the transition state of sulfur in-diffusion at the (111) surface of iridium (S coverage 1.7 atoms/nm², between the most stable subsurface sites at depths of up to 2.15 Å and 2.15–4.3 Å) was studied in rev-vdW-DF2 (remark: the saddle leads to a state with a displaced host atom), where its height of the sulfur atom over the uppermost atoms of the pristine surface equals 0.35 Å, its shortest d(S–Ir) equals 2.15 Å and its S Bader charge equals -0.21 e.